Computed values

Crystal  Space group  System  Theory  Remark  Result
tetragonal Ta4N3  I4/mmm  point defect Ru_Ta, an ordered alloy, the lowest of the inequivalent sites, rich limits set by the pure elements or spontaneous vacancies, ignoring other compounds  RPBE on r2SCAN geometries  not checked against measurements  solution energy of Ru under Ta-rich conditions, relative to bulk Ru 1.89 eV; solution energy of Ru under N-rich conditions, relative to bulk Ru 1.80 eV
hydroxylated monoclinic-phase HfO2 (-111), OH site density 2.3 per nm² terminal plus 2.3 per nm² bridging  -  reaction OH* + CF3COOH → O2CCF3* + H2O (surface group's replacement), 1.31 nm² cell  ωB97M-V//r2SCAN+rVV10  not checked against measurements  ΔE_rxn from the separated reactants to the separated products -1.00 eV; reaction energy ΔE, separated reactants → separated products, at the most favorable site found -1.31 eV; reaction energy to the adsorbed product state, referenced to the separated reactants, before desorption -2.20 eV; desorption energy of the gaseous product 1.21 eV